Simulation summary

## SrYAu2Ga2 (P-3m1)
PET-OMat-S (machine-learned potential) results
bulk modulus K: 61 GPa

## Pb3S2Se (#71)
GGA-PBEsol results
bulk modulus K: 58 GPa

## Cs3Bi3Se5S (Cm)
PET-OMAD-S (machine-learned potential) results
bulk modulus K: 33 GPa

## Ba2CdSeO6 (#225)
GGA-PBEsol results
bulk modulus K: 128 GPa

## MgWSe4 (#13)
GGA-PBEsol results
bulk modulus K: 57 GPa

## YScCS (P-6m2)
GGA-PBEsol results
bulk modulus K: 122 GPa

## Nb2Ni (#140)
SevenNet-0 (machine-learned potential) results
bulk modulus K: 205 GPa

## NiSnTe2 (#166)
MACE-MPA-0 (machine-learned potential) results
bulk modulus K: 59 GPa